Relaxed structures from a DFT study of an adlayer of Me-amd on Al-terminated NiAl(100)

They can include metastable forms and reference structures, such as a clean host or a free molecule. Learned potentials proposed many of the starting structures, and made any amorphous part.

A slab (Al48C12H27N6Ni36), relaxed in rev-vdW-DF2 with the first 48 atoms held:
129
Lattice="10.3862 0 0 -3.9947 9.5872 0 0 0 27.5" pbc="T T F"
Al 1.997 0.4 6
Al 5.992 1.198 6
Al -0.399 1.997 6
Al 3.595 2.796 6
Al 7.59 3.595 6
Al 1.198 4.394 6
Al 5.193 5.193 6
Al -1.198 5.992 6
Al 2.796 6.791 6
Al 6.791 7.59 6
Al 0.399 8.389 6
Al 4.394 9.188 6
Ni 0 0 7.44
Ni 3.995 0.799 7.44
Ni 7.989 1.598 7.44
Ni 1.598 2.397 7.44
Ni 5.593 3.196 7.44
Ni -0.799 3.995 7.44
Ni 3.196 4.794 7.44
Ni 7.19 5.593 7.44
Ni 0.799 6.392 7.44
Ni 4.794 7.19 7.44
Ni -1.598 7.989 7.44
Ni 2.397 8.788 7.44
Al 1.997 0.4 8.881
Al 5.992 1.198 8.881
Al -0.399 1.997 8.881
Al 3.595 2.796 8.881
Al 7.59 3.595 8.881
Al 1.198 4.394 8.881
Al 5.193 5.193 8.881
Al -1.198 5.992 8.881
Al 2.796 6.791 8.881
Al 6.791 7.59 8.881
Al 0.399 8.389 8.881
Al 4.394 9.188 8.881
Ni 0 0 10.321
Ni 3.995 0.799 10.321
Ni 7.989 1.598 10.321
Ni 1.598 2.397 10.321
Ni 5.593 3.196 10.321
Ni -0.799 3.995 10.321
Ni 3.196 4.794 10.321
Ni 7.19 5.593 10.321
Ni 0.799 6.392 10.321
Ni 4.794 7.19 10.321
Ni -1.598 7.989 10.321
Ni 2.397 8.788 10.321
Al 7.566 3.588 11.743
Al 0.396 8.416 11.745
Al 4.386 9.194 11.746
Al 2.013 0.411 11.76
Al 5.991 1.2 11.767
Al -0.393 1.987 11.751
Al 3.588 2.802 11.796
Al 1.191 4.399 11.771
Al 5.189 5.177 11.759
Al -1.178 5.978 11.75
Al 2.808 6.79 11.75
Al 6.797 7.586 11.773
Ni 0.004 0.031 13.203
Ni -0.872 3.899 13.196
Ni 7.242 5.56 13.221
Ni 0.858 6.497 13.196
Ni 4.765 7.18 13.2
Ni -1.55 7.953 13.222
Ni 4.043 0.81 13.312
Ni 7.963 1.626 13.278
Ni 1.583 2.439 13.324
Ni 5.609 3.153 13.302
Ni 3.151 4.795 13.324
Ni 2.36 8.804 13.275
Al 1.996 0.374 14.494
Al 1.083 4.469 14.535
Al 5.216 5.209 14.493
Al -1.147 5.957 14.532
Al 4.418 9.172 14.483
Al 6.804 7.58 14.593
Al 5.999 1.196 14.697
Al -0.419 1.976 14.658
Al 3.603 2.8 14.685
Al 7.602 3.609 14.669
Al 2.807 6.823 14.655
Al 0.389 8.376 14.668
N 5.748 1.35 16.649
N -0.669 2.071 16.594
N 3.822 2.692 16.632
N 7.987 3.652 16.607
N 2.624 7.027 16.589
N 0.488 7.993 16.604
H 0.136 0.152 16.805
H 7.583 0.363 16.822
H 2.381 4.205 16.802
H 4.705 7.029 16.796
H 6.23 4.753 16.874
H -1.22 9.166 16.876
C 8.963 2.983 17.231
C 1.487 7.357 17.227
C 4.752 1.982 17.288
C -0.022 1.051 17.423
C 2.866 3.447 17.439
C 7.165 4.546 17.42
C 3.817 6.838 17.419
C -0.666 8.379 17.414
C 6.769 0.717 17.477
H 7.648 5.526 17.597
H -1.378 7.544 17.564
H 0.967 1.353 17.813
H 3.915 5.818 17.826
H 2.064 2.814 17.854
H 2.392 9.426 18.021
H 7.206 1.415 18.208
H 9.732 0.754 18.278
H 3.35 3.972 18.278
H 3.849 7.552 18.261
H 6.897 4.098 18.392
H -0.374 8.783 18.396
C -1.133 3.291 18.685
C 1.318 6.961 18.68
C 4.663 1.906 18.799
H -1.156 4.379 18.841
H 0.312 6.545 18.831
H -0.141 2.925 18.974
H 2.051 6.198 18.965
H 3.617 1.843 19.124
H 5.195 1.037 19.198
H 5.097 2.805 19.27
H 8.515 2.849 19.375
H 1.425 7.811 19.375

A slab (Al48C12H27N6Ni36), relaxed in rev-vdW-DF2 with the first 48 atoms held:
129
Lattice="10.3862 0 0 -3.9947 9.5872 0 0 0 27.5" pbc="T T F"
Al 1.997 0.4 6
Al 5.992 1.198 6
Al -0.399 1.997 6
Al 3.595 2.796 6
Al 7.59 3.595 6
Al 1.198 4.394 6
Al 5.193 5.193 6
Al -1.198 5.992 6
Al 2.796 6.791 6
Al 6.791 7.59 6
Al 0.399 8.389 6
Al 4.394 9.188 6
Ni 0 0 7.44
Ni 3.995 0.799 7.44
Ni 7.989 1.598 7.44
Ni 1.598 2.397 7.44
Ni 5.593 3.196 7.44
Ni -0.799 3.995 7.44
Ni 3.196 4.794 7.44
Ni 7.19 5.593 7.44
Ni 0.799 6.392 7.44
Ni 4.794 7.19 7.44
Ni -1.598 7.989 7.44
Ni 2.397 8.788 7.44
Al 1.997 0.4 8.881
Al 5.992 1.198 8.881
Al -0.399 1.997 8.881
Al 3.595 2.796 8.881
Al 7.59 3.595 8.881
Al 1.198 4.394 8.881
Al 5.193 5.193 8.881
Al -1.198 5.992 8.881
Al 2.796 6.791 8.881
Al 6.791 7.59 8.881
Al 0.399 8.389 8.881
Al 4.394 9.188 8.881
Ni 0 0 10.321
Ni 3.995 0.799 10.321
Ni 7.989 1.598 10.321
Ni 1.598 2.397 10.321
Ni 5.593 3.196 10.321
Ni -0.799 3.995 10.321
Ni 3.196 4.794 10.321
Ni 7.19 5.593 10.321
Ni 0.799 6.392 10.321
Ni 4.794 7.19 10.321
Ni -1.598 7.989 10.321
Ni 2.397 8.788 10.321
Al -0.422 1.971 11.74
Al 1.22 4.424 11.74
Al 5.171 5.163 11.742
Al 6.814 7.616 11.738
Al 2.01 0.361 11.751
Al 6.009 1.214 11.793
Al 3.626 2.799 11.767
Al 7.573 3.576 11.761
Al -1.183 6.011 11.76
Al 2.767 6.786 11.766
Al 0.384 8.374 11.792
Al 4.382 9.228 11.751
Ni 1.599 2.374 13.03
Ni 4.793 7.217 13.03
Ni -0.737 3.959 13.09
Ni 7.126 5.629 13.089
Ni 3.988 0.801 13.246
Ni 2.409 8.787 13.239
Ni 3.197 4.791 13.289
Ni 6.391 9.585 13.251
Ni 8.019 1.631 13.396
Ni 5.566 3.158 13.382
Ni 0.824 6.426 13.375
Ni -1.627 7.957 13.39
Al 7.656 3.691 14.515
Al -1.268 5.902 14.515
Al 1.979 0.355 14.602
Al -0.242 2.1 14.639
Al 1.178 4.399 14.581
Al 5.214 5.184 14.587
Al 6.635 7.486 14.636
Al 4.416 9.236 14.614
Al 5.95 1.176 14.689
Al 3.449 2.779 14.669
Al 2.942 6.808 14.658
Al 0.446 8.409 14.683
N 0.816 3.179 16.069
N 5.569 6.414 16.066
N 1.922 1.003 16.32
C 4.224 7.151 16.347
N 4.456 8.582 16.332
C 2.158 2.432 16.355
N 5.759 1.025 16.633
N 0.629 8.562 16.625
H 7.124 2.605 16.8
H -0.004 6.576 16.767
H -0.875 4.099 16.93
H 7.278 5.545 16.946
C 5.142 0.024 17.283
C 0.061 3.616 17.262
C 6.328 6.008 17.266
H -2.796 8.891 17.284
H 8.952 0.735 17.361
C 6.373 2.094 17.425
C 0.055 7.466 17.412
C 1.536 0.323 17.537
H 3.408 5.597 17.618
C 3.601 6.675 17.65
C 4.683 9.277 17.579
C 2.758 2.878 17.68
H 5.644 2.861 17.737
H 2.961 3.954 17.684
H 3.709 2.355 17.826
H 2.638 7.181 17.787
H -0.966 7.687 17.762
H -0.212 2.769 17.914
H 0.621 4.35 17.866
H 5.783 5.267 17.876
H 6.571 6.871 17.909
H 0.708 0.814 18.074
H 5.494 8.843 18.19
H 3.784 9.304 18.224
H 2.368 0.227 18.261
H 6.9 1.719 18.314
H 0.674 7.191 18.28
H 4.215 6.877 18.547
H 2.123 2.658 18.558
C 5.043 0.068 18.793
H 0.151 9.14 19.149
H 5.01 1.097 19.166
H 1.919 9.162 19.256

A slab (Al48C12H27N6Ni36), relaxed in rev-vdW-DF2 with the first 48 atoms held:
129
Lattice="10.3862 0 0 -3.9947 9.5872 0 0 0 27.5" pbc="T T F"
Al 1.997 0.4 6
Al 5.992 1.198 6
Al -0.399 1.997 6
Al 3.595 2.796 6
Al 7.59 3.595 6
Al 1.198 4.394 6
Al 5.193 5.193 6
Al -1.198 5.992 6
Al 2.796 6.791 6
Al 6.791 7.59 6
Al 0.399 8.389 6
Al 4.394 9.188 6
Ni 0 0 7.44
Ni 3.995 0.799 7.44
Ni 7.989 1.598 7.44
Ni 1.598 2.397 7.44
Ni 5.593 3.196 7.44
Ni -0.799 3.995 7.44
Ni 3.196 4.794 7.44
Ni 7.19 5.593 7.44
Ni 0.799 6.392 7.44
Ni 4.794 7.19 7.44
Ni -1.598 7.989 7.44
Ni 2.397 8.788 7.44
Al 1.997 0.4 8.881
Al 5.992 1.198 8.881
Al -0.399 1.997 8.881
Al 3.595 2.796 8.881
Al 7.59 3.595 8.881
Al 1.198 4.394 8.881
Al 5.193 5.193 8.881
Al -1.198 5.992 8.881
Al 2.796 6.791 8.881
Al 6.791 7.59 8.881
Al 0.399 8.389 8.881
Al 4.394 9.188 8.881
Ni 0 0 10.321
Ni 3.995 0.799 10.321
Ni 7.989 1.598 10.321
Ni 1.598 2.397 10.321
Ni 5.593 3.196 10.321
Ni -0.799 3.995 10.321
Ni 3.196 4.794 10.321
Ni 7.19 5.593 10.321
Ni 0.799 6.392 10.321
Ni 4.794 7.19 10.321
Ni -1.598 7.989 10.321
Ni 2.397 8.788 10.321
Al 7.586 3.622 11.745
Al 1.19 4.401 11.746
Al 0.376 8.381 11.743
Al 1.993 0.383 11.758
Al 6.012 1.184 11.75
Al -0.388 1.996 11.75
Al 3.601 2.793 11.773
Al 5.208 5.204 11.76
Al -1.2 5.993 11.767
Al 2.803 6.78 11.751
Al 6.784 7.595 11.795
Al 4.386 9.193 11.77
Ni 4.046 0.766 13.221
Ni 8.048 1.703 13.195
Ni 1.569 2.386 13.2
Ni 5.64 3.159 13.222
Ni 3.199 4.824 13.204
Ni 2.323 8.691 13.196
Ni 10.341 0.001 13.323
Ni -0.836 4.01 13.275
Ni 7.238 5.603 13.311
Ni 0.772 6.419 13.278
Ni 4.777 7.232 13.324
Ni -1.582 7.946 13.301
Al 2.02 0.416 14.492
Al 6.043 1.162 14.532
Al 1.222 4.378 14.484
Al 5.191 5.167 14.495
Al 4.278 9.262 14.535
Al 3.608 2.786 14.594
Al -0.389 2.028 14.654
Al 7.579 3.581 14.669
Al -1.192 5.989 14.697
Al 2.776 6.769 14.659
Al 6.798 7.594 14.683
Al 0.41 8.401 14.669
N -0.574 2.229 16.588
N 7.676 3.194 16.604
N -1.448 6.14 16.648
N 2.522 6.861 16.596
N 7.014 7.484 16.629
N 0.789 8.44 16.607
H 1.507 2.239 16.8
H 3.341 4.948 16.803
H 0.388 5.155 16.825
H 5.582 9.005 16.801
H 5.967 4.365 16.878
H -0.975 9.529 16.872
C 8.674 2.556 17.225
C 1.764 7.771 17.233
C -2.446 6.77 17.286
C 0.618 2.038 17.42
C 6.519 3.574 17.412
C 3.166 5.84 17.426
C 6.056 8.238 17.435
C -0.04 9.328 17.42
C -0.43 5.503 17.478
H 4.431 0.723 17.599
H 5.806 2.738 17.553
H 0.72 1.015 17.817
H 4.146 6.147 17.834
H 5.246 7.607 17.836
H -0.813 4.622 18.015
H 0.002 6.199 18.215
H 0.644 2.745 18.267
H 2.525 5.531 18.269
H 6.536 8.752 18.283
H 6.808 3.97 18.399
H -0.308 8.877 18.39
C 8.502 2.151 18.675
C 2.047 8.073 18.69
H 7.496 1.732 18.821
C -2.542 6.684 18.796
H 2.015 9.16 18.851
H 9.235 1.389 18.959
H 3.039 7.712 18.98
H 6.796 6.626 19.116
H -2.018 5.809 19.191
H -2.104 7.577 19.276
H 8.604 2.998 19.375
H 1.308 7.622 19.375

A slab (Al48C12H27N6Ni36), relaxed in rev-vdW-DF2 with the first 48 atoms held:
129
Lattice="10.3862 0 0 -3.9947 9.5872 0 0 0 27.5" pbc="T T F"
Al 1.997 0.4 6
Al 5.992 1.198 6
Al -0.399 1.997 6
Al 3.595 2.796 6
Al 7.59 3.595 6
Al 1.198 4.394 6
Al 5.193 5.193 6
Al -1.198 5.992 6
Al 2.796 6.791 6
Al 6.791 7.59 6
Al 0.399 8.389 6
Al 4.394 9.188 6
Ni 0 0 7.44
Ni 3.995 0.799 7.44
Ni 7.989 1.598 7.44
Ni 1.598 2.397 7.44
Ni 5.593 3.196 7.44
Ni -0.799 3.995 7.44
Ni 3.196 4.794 7.44
Ni 7.19 5.593 7.44
Ni 0.799 6.392 7.44
Ni 4.794 7.19 7.44
Ni -1.598 7.989 7.44
Ni 2.397 8.788 7.44
Al 1.997 0.4 8.881
Al 5.992 1.198 8.881
Al -0.399 1.997 8.881
Al 3.595 2.796 8.881
Al 7.59 3.595 8.881
Al 1.198 4.394 8.881
Al 5.193 5.193 8.881
Al -1.198 5.992 8.881
Al 2.796 6.791 8.881
Al 6.791 7.59 8.881
Al 0.399 8.389 8.881
Al 4.394 9.188 8.881
Ni 0 0 10.321
Ni 3.995 0.799 10.321
Ni 7.989 1.598 10.321
Ni 1.598 2.397 10.321
Ni 5.593 3.196 10.321
Ni -0.799 3.995 10.321
Ni 3.196 4.794 10.321
Ni 7.19 5.593 10.321
Ni 0.799 6.392 10.321
Ni 4.794 7.19 10.321
Ni -1.598 7.989 10.321
Ni 2.397 8.788 10.321
Al 1.981 0.428 11.744
Al 3.581 2.777 11.732
Al 7.623 3.59 11.746
Al 1.198 4.396 11.741
Al 5.215 5.237 11.747
Al -1.211 5.971 11.733
Al 0.433 8.427 11.747
Al 6 1.157 11.773
Al -0.405 1.99 11.774
Al 2.822 6.831 11.789
Al 6.751 7.579 11.772
Al 4.363 9.142 11.819
Ni 5.612 3.208 13.028
Ni -1.594 8.012 13.029
Ni 3.277 4.781 13.096
Ni 0.753 6.464 13.097
Ni 7.963 1.564 13.249
Ni 6.373 9.548 13.241
Ni 3.989 0.802 13.26
Ni 1.563 2.41 13.304
Ni -0.775 3.967 13.308
Ni 7.196 5.587 13.264
Ni 4.852 7.132 13.508
Ni 2.32 8.822 13.513
Al 1.26 4.493 14.473
Al 1.985 0.43 14.584
Al 3.577 2.841 14.55
Al 7.622 3.593 14.588
Al -1.151 5.991 14.556
Al 2.733 6.701 14.553
Al 5.921 1.333 14.669
Al -0.424 1.957 14.652
Al 5.196 4.997 14.681
Al 6.942 7.578 14.669
Al 0.215 8.317 14.685
Al 4.412 9.21 14.722
N 4.545 3.589 16.076
N -0.84 7.174 16.08
C 5.749 2.641 16.335
N 6.965 3.435 16.307
C -2.172 7.926 16.335
N -1.895 9.353 16.303
N -0.503 1.815 16.604
H 0.994 3.272 16.691
N 4.585 9.454 16.658
H 3.725 7.556 16.858
H 3.06 4.8 16.952
H 0.848 6.27 16.96
C 9.209 0.879 17.284
H 2.678 1.472 17.347
C 3.886 4.143 17.275
H 8.264 4.693 17.335
C -0.072 6.79 17.28
C 0.231 2.835 17.356
C 7.435 4.003 17.549
C 3.934 8.435 17.487
C 2.402 0.428 17.55
H 4.761 1.15 17.576
C 5.604 1.846 17.626
H 7.187 6.459 17.576
C -2.859 7.497 17.626
H -0.415 3.658 17.692
H 6.516 1.25 17.755
H 6.636 8.125 17.755
H 3.459 3.359 17.924
H 4.577 4.751 17.884
H -0.633 6.105 17.939
H 0.228 7.668 17.877
H 2.966 8.777 17.898
H 6.664 4.578 18.094
H -0.757 9.551 18.108
H 1.54 0.446 18.247
H 0.766 2.426 18.223
H 7.813 3.241 18.258
H 4.568 8.092 18.32
H 5.481 2.464 18.535
H -2.24 7.608 18.537
C 9.146 0.929 18.796
H 9.851 0.205 19.24
H 8.144 0.662 19.153
H 9.391 1.919 19.188

A slab (Al48C16H36N8Ni36), relaxed in rev-vdW-DF2 with the first 48 atoms held:
144
Lattice="10.3862 0 0 -3.9947 9.5872 0 0 0 27.5" pbc="T T F"
Al 1.997 0.4 6
Al 5.992 1.198 6
Al -0.399 1.997 6
Al 3.595 2.796 6
Al 7.59 3.595 6
Al 1.198 4.394 6
Al 5.193 5.193 6
Al -1.198 5.992 6
Al 2.796 6.791 6
Al 6.791 7.59 6
Al 0.399 8.389 6
Al 4.394 9.188 6
Ni 0 0 7.44
Ni 3.995 0.799 7.44
Ni 7.989 1.598 7.44
Ni 1.598 2.397 7.44
Ni 5.593 3.196 7.44
Ni -0.799 3.995 7.44
Ni 3.196 4.794 7.44
Ni 7.19 5.593 7.44
Ni 0.799 6.392 7.44
Ni 4.794 7.19 7.44
Ni -1.598 7.989 7.44
Ni 2.397 8.788 7.44
Al 1.997 0.4 8.881
Al 5.992 1.198 8.881
Al -0.399 1.997 8.881
Al 3.595 2.796 8.881
Al 7.59 3.595 8.881
Al 1.198 4.394 8.881
Al 5.193 5.193 8.881
Al -1.198 5.992 8.881
Al 2.796 6.791 8.881
Al 6.791 7.59 8.881
Al 0.399 8.389 8.881
Al 4.394 9.188 8.881
Ni 0 0 10.321
Ni 3.995 0.799 10.321
Ni 7.989 1.598 10.321
Ni 1.598 2.397 10.321
Ni 5.593 3.196 10.321
Ni -0.799 3.995 10.321
Ni 3.196 4.794 10.321
Ni 7.19 5.593 10.321
Ni 0.799 6.392 10.321
Ni 4.794 7.19 10.321
Ni -1.598 7.989 10.321
Ni 2.397 8.788 10.321
Al 2.006 0.41 11.742
Al 6.009 1.188 11.74
Al 7.584 3.607 11.742
Al -1.187 5.983 11.746
Al 6.78 7.591 11.749
Al 0.384 8.391 11.741
Al 4.388 9.19 11.71
Al -0.373 2.019 11.767
Al 3.59 2.806 11.777
Al 1.2 4.396 11.773
Al 5.187 5.182 11.75
Al 2.785 6.758 11.769
Ni -0.002 0.036 13.238
Ni 4.05 0.821 13.246
Ni 8.028 1.683 13.243
Ni 5.606 3.143 13.244
Ni 7.242 5.593 13.24
Ni 4.745 7.17 13.247
Ni -1.591 7.934 13.235
Ni 2.331 8.723 13.239
Ni 1.635 2.43 13.32
Ni -0.842 4.014 13.267
Ni 3.186 4.761 13.333
Ni 0.762 6.424 13.268
Al 2.02 0.386 14.442
Al 4.361 9.207 14.356
Al 1.161 4.421 14.546
Al 5.219 5.176 14.47
Al 6.783 7.586 14.537
Al 6.03 1.174 14.555
Al 7.584 3.606 14.633
Al 0.378 8.394 14.609
Al -0.387 2.036 14.663
Al 3.672 2.755 14.734
Al -1.235 6.012 14.69
Al 2.75 6.777 14.686
N 5.981 1.207 16.507
N 6.855 7.522 16.475
H 8.027 0.861 16.615
N -0.593 2.251 16.623
N 7.803 3.482 16.589
N -1.599 6.244 16.648
N 0.52 8.258 16.565
H -1.484 8.812 16.642
N 4.065 2.512 16.694
H 6.418 5.033 16.731
N 2.445 6.935 16.651
H 4.83 7.947 16.676
H 3.044 9.011 16.796
H 5.883 9.35 16.755
H 1.347 1.537 16.866
H 0.167 5.157 16.932
H 4.051 5.641 16.955
C 7.102 0.481 17.064
H 2.449 3.759 17.115
C 5.79 8.303 17.073
C -2.611 6.912 17.224
C 5.069 1.802 17.263
C 8.751 2.822 17.259
C 1.482 7.657 17.265
C -0.579 8.908 17.26
H 3.573 0.393 17.38
C 6.816 4.221 17.36
C 0.487 1.814 17.495
C -0.63 5.623 17.539
H 5.957 3.613 17.642
C 3.355 6.248 17.555
C 3.224 3.196 17.656
H 0.238 0.941 18.125
H 7.21 0.557 18.153
H 0.792 2.623 18.171
H -1.077 4.846 18.164
H 2.81 5.585 18.24
H -0.166 6.344 18.217
H 3.956 6.93 18.182
H 5.746 8.269 18.172
H -0.79 8.469 18.242
H 3.804 3.9 18.273
H 7.238 4.657 18.273
H 2.728 2.503 18.354
C -2.748 7.006 18.736
C 5.097 1.7 18.784
C 8.659 2.643 18.767
C 1.575 7.805 18.774
H 8.907 1.606 19.035
H 2.57 8.189 19.048
H 7.657 2.858 19.147
H 6.668 6.601 19.062
H -2.715 8.056 19.067
H 5.896 1.054 19.15
H 4.148 1.293 19.163
H 0.832 8.494 19.179
H 5.218 2.684 19.259
H -1.014 3.277 19.319
H -1.964 6.464 19.27
H 1.469 6.842 19.295

A slab (Al48C16H36N8Ni36), relaxed in rev-vdW-DF2 with the first 48 atoms held:
144
Lattice="10.3862 0 0 -3.9947 9.5872 0 0 0 27.5" pbc="T T F"
Al 1.997 0.4 6
Al 5.992 1.198 6
Al -0.399 1.997 6
Al 3.595 2.796 6
Al 7.59 3.595 6
Al 1.198 4.394 6
Al 5.193 5.193 6
Al -1.198 5.992 6
Al 2.796 6.791 6
Al 6.791 7.59 6
Al 0.399 8.389 6
Al 4.394 9.188 6
Ni 0 0 7.44
Ni 3.995 0.799 7.44
Ni 7.989 1.598 7.44
Ni 1.598 2.397 7.44
Ni 5.593 3.196 7.44
Ni -0.799 3.995 7.44
Ni 3.196 4.794 7.44
Ni 7.19 5.593 7.44
Ni 0.799 6.392 7.44
Ni 4.794 7.19 7.44
Ni -1.598 7.989 7.44
Ni 2.397 8.788 7.44
Al 1.997 0.4 8.881
Al 5.992 1.198 8.881
Al -0.399 1.997 8.881
Al 3.595 2.796 8.881
Al 7.59 3.595 8.881
Al 1.198 4.394 8.881
Al 5.193 5.193 8.881
Al -1.198 5.992 8.881
Al 2.796 6.791 8.881
Al 6.791 7.59 8.881
Al 0.399 8.389 8.881
Al 4.394 9.188 8.881
Ni 0 0 10.321
Ni 3.995 0.799 10.321
Ni 7.989 1.598 10.321
Ni 1.598 2.397 10.321
Ni 5.593 3.196 10.321
Ni -0.799 3.995 10.321
Ni 3.196 4.794 10.321
Ni 7.19 5.593 10.321
Ni 0.799 6.392 10.321
Ni 4.794 7.19 10.321
Ni -1.598 7.989 10.321
Ni 2.397 8.788 10.321
Al 2 0.402 11.733
Al 6.01 1.191 11.741
Al 7.584 3.602 11.743
Al -1.189 5.98 11.743
Al 0.381 8.396 11.737
Al 4.389 9.187 11.737
Al -0.383 1.997 11.766
Al 3.592 2.814 11.768
Al 1.201 4.399 11.752
Al 5.191 5.193 11.754
Al 2.8 6.777 11.768
Al 6.771 7.585 11.763
Ni 4.045 0.839 13.243
Ni 5.613 3.154 13.232
Ni 7.236 5.591 13.246
Ni 0.787 6.436 13.243
Ni -1.621 7.928 13.235
Ni 2.34 8.754 13.232
Ni 8.014 1.662 13.256
Ni 1.619 2.42 13.282
Ni -0.842 3.982 13.253
Ni 3.203 4.803 13.311
Ni 4.756 7.179 13.296
Ni 6.387 9.577 13.26
Al 2.016 0.387 14.418
Al 4.359 9.205 14.428
Al 1.177 4.42 14.479
Al 5.225 5.174 14.488
Al 6.015 1.188 14.578
Al 7.588 3.595 14.643
Al -1.203 5.988 14.622
Al 6.787 7.561 14.634
Al 0.369 8.398 14.568
Al -0.389 2.005 14.653
Al 3.65 2.793 14.678
Al 2.736 6.81 14.702
N 5.878 1.263 16.532
N 0.452 8.304 16.524
N -0.567 2.215 16.601
N 4.019 2.669 16.621
N 7.813 3.425 16.603
N -1.454 6.099 16.577
N 7.011 7.424 16.585
H 7.91 0.869 16.742
H -0.059 4.562 16.691
N 2.406 7.033 16.659
H 3.419 0.519 16.779
H 1.447 1.689 16.798
H 6.373 4.925 16.788
H -1.591 8.69 16.763
H 5.373 8.703 16.778
H 2.688 4.249 16.912
H 4.322 6.262 16.983
H 2.896 9.07 17.006
C -0.629 9.068 17.12
C 6.959 0.554 17.19
C 4.943 1.893 17.236
C -2.378 6.797 17.239
C 8.777 2.771 17.252
C -0.474 5.346 17.342
C 1.381 7.695 17.253
C 0.612 2.021 17.433
C 6.859 4.16 17.417
C 6.2 8.32 17.393
C 3.357 3.609 17.508
C 3.489 6.682 17.567
H 0.371 5.958 17.66
H -3.599 9.185 17.733
H 6.068 3.525 17.816
H 0.903 2.971 17.906
H 4.099 4.251 18.007
H 3.861 7.567 18.106
H 0.482 1.289 18.247
H -0.901 4.875 18.232
H -0.639 9.077 18.217
H 7.022 0.737 18.27
H 2.76 3.134 18.302
H 7.34 4.659 18.266
H 3.192 5.947 18.331
H 5.776 7.832 18.284
C 4.833 1.727 18.746
C 8.722 2.597 18.763
C -2.326 6.941 18.75
C 1.362 7.734 18.774
H 3.779 1.599 19.027
H 9.005 1.568 19.026
H -2.343 8.002 19.036
H 5.376 0.851 19.105
H 7.719 2.782 19.161
H -1.429 6.493 19.186
H 7.18 6.481 19.228
H 1.563 6.738 19.193
H 0.408 8.072 19.181
H 2.152 8.395 19.162
H 5.198 2.602 19.308
H -0.963 3.258 19.298

A slab (Al48C16H36N8Ni36), relaxed in rev-vdW-DF2 with the first 48 atoms held:
144
Lattice="10.3862 0 0 -3.9947 9.5872 0 0 0 27.5" pbc="T T F"
Al 1.997 0.4 6
Al 5.992 1.198 6
Al -0.399 1.997 6
Al 3.595 2.796 6
Al 7.59 3.595 6
Al 1.198 4.394 6
Al 5.193 5.193 6
Al -1.198 5.992 6
Al 2.796 6.791 6
Al 6.791 7.59 6
Al 0.399 8.389 6
Al 4.394 9.188 6
Ni 0 0 7.44
Ni 3.995 0.799 7.44
Ni 7.989 1.598 7.44
Ni 1.598 2.397 7.44
Ni 5.593 3.196 7.44
Ni -0.799 3.995 7.44
Ni 3.196 4.794 7.44
Ni 7.19 5.593 7.44
Ni 0.799 6.392 7.44
Ni 4.794 7.19 7.44
Ni -1.598 7.989 7.44
Ni 2.397 8.788 7.44
Al 1.997 0.4 8.881
Al 5.992 1.198 8.881
Al -0.399 1.997 8.881
Al 3.595 2.796 8.881
Al 7.59 3.595 8.881
Al 1.198 4.394 8.881
Al 5.193 5.193 8.881
Al -1.198 5.992 8.881
Al 2.796 6.791 8.881
Al 6.791 7.59 8.881
Al 0.399 8.389 8.881
Al 4.394 9.188 8.881
Ni 0 0 10.321
Ni 3.995 0.799 10.321
Ni 7.989 1.598 10.321
Ni 1.598 2.397 10.321
Ni 5.593 3.196 10.321
Ni -0.799 3.995 10.321
Ni 3.196 4.794 10.321
Ni 7.19 5.593 10.321
Ni 0.799 6.392 10.321
Ni 4.794 7.19 10.321
Ni -1.598 7.989 10.321
Ni 2.397 8.788 10.321
Al 2.001 0.402 11.743
Al 6.008 1.188 11.738
Al 7.581 3.607 11.742
Al 5.193 5.192 11.746
Al -1.19 5.985 11.745
Al 0.381 8.394 11.741
Al 4.393 9.19 11.734
Al -0.382 1.999 11.767
Al 3.587 2.804 11.768
Al 1.199 4.396 11.753
Al 2.798 6.773 11.766
Al 6.778 7.593 11.766
Ni 4.044 0.825 13.247
Ni 8.014 1.665 13.25
Ni 5.6 3.146 13.224
Ni -0.845 3.99 13.242
Ni 0.78 6.431 13.249
Ni -1.609 7.934 13.249
Ni 2.346 8.749 13.229
Ni 0.007 0.005 13.269
Ni 1.615 2.414 13.293
Ni 3.202 4.781 13.301
Ni 7.236 5.613 13.254
Ni 4.767 7.181 13.276
Al 2.024 0.388 14.448
Al 4.367 9.204 14.42
Al 1.172 4.415 14.484
Al 5.222 5.171 14.463
Al 6.017 1.185 14.568
Al 7.575 3.605 14.618
Al -1.206 5.984 14.64
Al 6.783 7.577 14.645
Al 0.387 8.388 14.59
Al -0.401 2.025 14.661
Al 3.649 2.78 14.688
Al 2.754 6.793 14.67
N 5.891 1.245 16.52
N 0.528 8.254 16.55
N -0.605 2.28 16.605
N 4.017 2.631 16.634
N 7.763 3.468 16.573
N -1.455 6.124 16.601
N 2.488 6.99 16.624
N 7.012 7.468 16.597
H 7.934 0.912 16.746
H 6.38 5.017 16.746
H 1.402 1.749 16.841
H 0.47 5.33 16.759
H -1.51 8.62 16.786
H 5.64 9.039 16.765
H 3.482 0.452 16.907
H 2.661 4.188 16.947
H 4.416 6.212 16.865
H 2.963 9.063 16.887
C 6.987 0.534 17.151
C 4.959 1.865 17.237
C 8.722 2.825 17.24
C -0.557 8.981 17.182
C -2.414 6.783 17.254
C 1.485 7.65 17.25
C 6.786 4.198 17.361
C -0.408 5.513 17.401
C 6.334 8.473 17.404
C 0.558 2.092 17.458
C 3.331 3.543 17.535
C 3.622 6.665 17.478
H 5.938 3.581 17.654
H -0.71 4.548 17.812
H -3.325 9.185 17.82
H 0.841 3.047 17.926
H 4.033 7.571 17.945
H 4.054 4.185 18.062
H 7.028 0.638 18.242
H -0.098 6.142 18.237
H 0.41 1.366 18.274
H 2.732 3.038 18.309
H 7.221 4.624 18.271
H 3.371 5.97 18.292
H 5.769 8.057 18.251
H -0.581 8.917 18.277
C 4.878 1.706 18.749
C 8.623 2.645 18.751
C -2.451 6.812 18.773
C 1.532 7.691 18.767
H 8.976 1.643 19.03
H 5.439 0.839 19.104
H 3.832 1.565 19.052
H 7.591 2.745 19.1
H 6.906 6.669 19.13
H 2.369 8.316 19.116
H -1.829 6.035 19.226
H 1.708 6.686 19.176
H -2.115 7.784 19.167
H 0.616 8.078 19.222
H 5.244 2.592 19.291
H -1.149 3.363 19.319
